According to DFT (r2SCAN), O interstitial in amorphous InGaZnO$_{4}$ (cooling rate 3 K/ps) (charge 0, as a peroxide ion, with O bonded to Ga at 1.89 Å, In at 2.19 Å, and O bonded to Zn at 1.96 Å, In at 2.25 Å, Ga at 2.33 Å) (remark: a learned potential made the glass) has a length of the O-O bond of 1.496 Å, a highest harmonic LVM wavenumber of the defect in a rigid host of 859 cm⁻¹ and a Bader charge averaged over those O atoms of -0.71 e.